First-principles data

Task: estimate the r2SCAN+rVV10 result for CaTe (F-43m).
Answer: net magnetization 0.00 μ_B/atom

Task: estimate the r2SCAN+U result for RhVOF4 (P21/c) (remark: the magnetic order is undecided).
Answer: net magnetization 0.29 μ_B/atom

Task: estimate the r2SCAN+U result for MoNiCa2O6 (P21/c).
Answer: average volume per atom 11.4 Å^3/atom

Task: estimate the r2SCAN result for WCo4IrB2 (P21/m).
Answer: average volume per atom 10.3 Å^3/atom

Q: What does r2SCAN give for Y2MnCo8Cu (P-6m2)?
A: The ΔH_f is -0.08 eV per atom.

Q: What does r2SCAN give for CoBa4S5 (P21/c)?
A: The calculated band gap is 0.61 eV.

Task: estimate the r2SCAN result for L12 Pt3Ti.
Answer: density 17.44 g/cc, signed distance to the hull of all other phases (positive above) -63 meV per atom, E_coh 6.35 eV per atom and N(E_F) 0.25 per eV per atom

Task: estimate the r2SCAN result for MnTi6Ge (Pmma).
Answer: density 5.23 g/cc, signed distance to the hull of all other phases (positive above) 48 meV per atom, E_coh 4.64 eV per atom and N(E_F) 0.75 per eV per atom

Task: estimate the r2SCAN+U+rVV10 result for MoCrF7 (P1).
Answer: net magnetization 0.00 μ_B/atom

Task: estimate the r2SCAN result for Co2TaHf (Fm-3m).
Answer: maximum on-site magnetic moment 1.53 μ_B, saturation magnetisation μ_0M_s 0.56 T, abs(P(E_F)) 76 % and energy change from FM to the most stable non-FM ordering 17 meV per magnetic atom

Task: estimate the r2SCAN result for Ni5Hf2N (Pm) (remark: the magnetic order is undecided).
Answer: net magnetization 0.13 μ_B/atom

Task: estimate the r2SCAN+rVV10 result for Sn3GaAs5 (P3m1).
Answer: calculated band gap 0.00 eV